Calculated properties

| formula | case | method | remark | core-level O 1s binding-energy shift (relative to O bonded to H and C in gaseous tBuOH, after adding the adsorbate-free surface's work function) [eV] | initial-state part of the O 1s shift (relative to O bonded to H and C in gaseous tBuOH, after adding the adsorbate-free surface's work function) [eV] | final-state (screening) part of the O 1s shift (relative to O bonded to H and C in gaseous tBuOH, after adding the adsorbate-free surface's work function) [eV] |
|---|---|---|---|---|---|---|
| Ir(111) surface with a 1/4 ML (2×2) oxygen overlayer in fcc hollow sites | O atom (bonded to H and C, and to Ir of the surface; donating an H bond to O) of intact adsorbed tBuOH, areal coverage of 0.98 per square nanometer | r²SCAN ΔSCF on r²SCAN+rVV10 geometries | not checked against measurements | -0.30 | 2.65 | -2.95 |